DFT results

formula; system; theory; Wiberg bond index (WBI) for the Si-C bond to the departing group; intrinsic atomic orbital partial charge on the central silicon atom [e]; IAO charge on the leaving C [e]
second transition state in the aqueous cleavage of the Si-C bond of SiF3-CH2SiH3 (a cluster model of SiC or SiCO) by H3PO4; "3 further explicit waters, etchant at 1 mol/L, associative path; at this point: Si-C breaks and H transfer"; ωB97M-V/SMD//B3LYP-D4; 0.51; 1.90; -1.11